1. (-111) surface of monoclinic HfO2, hydroxylated with 2.3 terminal and 2.3 bridging OH plus 2.3 H2O per nm², reaction O-H* + WF6 → O-WF5* + HF (first ligand exchange), calculated in a cell of 1.31 square nanometers: HSE06-D3(BJ)//r2SCAN+rVV10 (remark: r2SCAN+rVV10 missed its lab check on barriers; a higher saddle may lie on the way) forward barrier from the adsorbed state 1.06 eV, energy of the activated complex with the isolated reactants taken as zero -1.55 eV
2. α-cristobalite SiO2(101) with 4.9 single silanols per nm², reaction O-VO(OiPr)2* → O-VO(OH)(OiPr)* + MeCH=CH2 (alkene elimination; following O-H* + VO(OiPr)3 → O-VO(OiPr)2* + iPrOH; the grafted V is bonded to one O of the surface), 1.63 nm² cell: r2SCAN+rVV10 net Bader charge of the reacting O atom at the saddle point -0.94 e, net Bader charge of the reacting H atom at the saddle point 0.26 e